{"compound": "Ga4Tl4S3Se5", "space_group": "P3m1", "system": "-1% biaxial strain in the (0001) plane", "method": "PET-MAD-S 1.6+D3(BJ) (machine-learned potential)", "atomic volume [Å³ per atom]": 26}
{"compound": "yttrium zirconium oxide (Y2ZrO5)", "space_group": "C2/c", "system": "+0.75% biaxial strain in the (001) plane", "method": "PBE", "atomic volume [Å³ per atom]": 15}